Calculated properties

AlSb2GaN4 [I-4] by PET-OMat-S (machine-learned potential) → enthalpy of formation 0.11 eV atom⁻¹